Computed values

compound & space group & system & functional & remark & result & expt. \\
\hline
Ag4Cd2CS2 & P4/mmm & at 1.5 GPa & PBE & doubtful & density of states N(E) averaged over approximately E$_{F}$ ± 0.2 eV 0.370 states/eV per atom & - \\
ZrMoO5 & I4mm & - & PBE & - & formation enthalpy -2.4 eV atom⁻¹ & - \\
ZnSiO3 & Imm2 & started as Cm & RPBE & doubtful: it includes the strain energy of another functional's geometry & formation enthalpy -1.8 eV atom⁻¹ & ZnSiO3 (phase not stated): formation enthalpy -1260 kJ/mol (298 K) \\
PbZnSe2 & R3m & - & rev-vdW-DF2 & - & electron effective mass m* 0.43 m₀ & - \\
Sb2SSeTe & R3m, no. 160 & - & MACE-MPA-0+D3(BJ) (machine-learned potential) & - & K$_{0}$ 44 GPa & - \\
Zn$_{6}$TeS$_{2}$Se$_{3}$ & C2, no. 5 & - & PBE0@PBE & - & calculated band gap 3.1 eV & - \\
CdCuAl4O8 & F-43m & -1% biaxial strain in the (001) plane & vdW-DF & doubtful & density of states N(E) averaged over approximately E$_{F}$ ± 0.4 eV 0.246 states/eV per atom; spin polarisation near the Fermi level -71.73 % & - \\
LaTiAl2O6 & P4/mmm & - & PBEsol & - & net magnetization 0.1 Bohr magnetons per atom & - \\
Ga$_{3}$AlO$_{6}$ & R3, no. 146 & biaxial ε$_{∥}$ = +3%, (0001) plane & PBE & - & volume 10 Å3/atom & - \\
brookite TiO$_{2}$ & Pbca, no. 61 & biaxial ε$_{∥}$ = +0.8%, (010) plane & PBE & - & d$_{max}$ from O to its first coordination shell 2.103 Å; out-of-plane strain ε$_{⊥}$ for the (010) orientation -0.814 % & - \\
MgPbO$_{2}$ & - & free-standing 2D crystal, in-plane strain: +2%, biaxial & HSE06@PBE & doubtful & EA 2.2 eV & - \\
Cs2AgAlH6 & Fm-3m & - & SevenNet-l3i5 (machine-learned potential) & - & lowest Γ-point phonon frequency excluding acoustic modes (imaginary reported as negative) -91.41 cm^-1 & - \\
V$_{6}$CN$_{5}$ & P2/m, no. 10 & biaxial ε$_{∥}$ = +1%, (001) plane & GFN1-xTB (tight binding) & - & volume 8 Å3/atom & - \\
In$_{2}$Al$_{2}$AsSb$_{3}$ & Pmm2, no. 25 & - & SevenNet-l3i5 (machine-learned potential) & - & volume 31 Å3/atom & - \\
Y2CoAgBi2 & R3m & +2% biaxial strain in the (0001) plane, other dimensions held & PBEsol & - & total energy per atom referenced to zero strain 10.17 meV atom⁻¹; mean in-plane normal stress in the tension-positive convention 3.372 GPa & - \\
GeIn$_{2}$Te$_{4}$ & - & free-standing 2D crystal & PBE & - & density of states N(E) averaged over approximately E$_{F}$ ± 0.2 eV 0.191 states/eV per atom & - \\
Sc$_{4}$AlN$_{5}$ & R$\bar{3}$m, no. 166 & - & LDA & - & formation enthalpy -2.2 eV atom⁻¹ & - \\
WMoN$_{2}$ & Pmc2$_{1}$, no. 26 & - & r2SCAN & - & formation enthalpy -0.4 eV atom⁻¹ & - \\
CoPd$_{3}$Fe$_{2}$ & Amm2, no. 38 & - & EAM (force field) & - & lowest Γ-point phonon frequency excluding acoustic modes (imaginary reported as negative) 74.43 cm^-1 & - \\
Sn$_{2}$WReS$_{8}$ & Pmm2, no. 25 & - & PBEsol & doubtful: the cells may differ in a second way, such as a distortion that only some of them made, so their differences needn't come from the stated change & volume 20 Å3/atom & - \\
Ge$_{3}$Si$_{3}$N$_{8}$ & R3, no. 146 & -2.4% equibiaxial strain in (10$\bar{1}$0), other strain components zero & PBEsol & - & electron effective mass m* 0.50 m₀ & - \\
Pb$_{3}$Si$_{5}$ & Pmm2, no. 25 & biaxial ε$_{∥}$ = +2%, (001) plane & r2SCAN & - & d$_{max}$ from Si to its first coordination shell 2.681 Å; out-of-plane strain ε$_{⊥}$ for the (001) orientation -1.985 % & - \\
WCo$_{3}$ & Pmmm, no. 47 & spin-restricted & PBEsol & - & calculated band gap 0.0 eV & - \\
calcite-type LuBO$_{3}$ & - & - & PBE & - & calculated lowest direct band-gap energy E$_{dir}$ 5.334 eV & - \\